Q: What does HSE06, on the structure from r2SCAN+U, of the electrons alone, at long wavelengths give for SrNi2(AsO4)2 [R-3, #148]?
A: The birefringence Δn is 0.051 and the optical refractive index is 1.841.